{"compound": "C15 TmIr₂", "method": "r2SCAN", "electronic density of states near the Fermi level (within about 0.4 eV) [states/eV per atom]": 2.001, "spin polarisation near the Fermi level [%]": -66.11, "largest local magnetic moment (spin contribution) [μB]": 1.655}
{"compound": "HfMo₂Ga₂", "system": "slab cut parallel to the (100) plane, ca. 10 Å thick, in the ordered crystal's own setting", "method": "HSE06", "electronic density of states near the Fermi level (within about 0.2 eV) [states/eV per atom]": 0.483}
{"compound": "CmPt₂", "space_group": "Fd3̄m", "system": "neutral missing platinum atom, Cm-rich limit, supercell of 24 atoms", "method": "LDA", "defect formation enthalpy ΔH_f [eV]": 1.20}
{"compound": "Be3ZnS2Se2", "space_group": "Cmm2", "system": "neutral Zn interstitial, 32-atom cell", "method": "evGW0@r2SCAN", "calculated maximum gap around the Fermi energy [eV]": 2.273, "calculated energy gap between occupied and unoccupied states [eV]": 2.273}
{"compound": "MgNb₂Ir₃(110) surface", "space_group": "P4/mmm", "system": "thickness t = 8.2 Å", "method": "optB88-vdW", "work function [eV]": 4.76}
{"compound": "Ir₂Zn₂B", "space_group": "P4/mbm", "method": "PBEsol", "E_f [eV atom⁻¹]": -0.23}
{"compound": "Ta₆WMo₅(001) surface", "space_group": "Immm", "system": "thickness t = 20.3 Å", "method": "BEEF-vdW", "electronic density of states near the Fermi level (within about 0.2 eV) [states/eV per atom]": 0.766}
{"compound": "Pd₅AuCu₂", "space_group": "I4/mmm", "system": "neutral missing gold atom, 32-site supercell, all Δμ = 0 relative to the elemental phases", "method": "vdW-DF2", "remark": "doubtful: it includes the strain energy of another functional's geometry", "defect formation enthalpy ΔH_f [eV]": -0.44}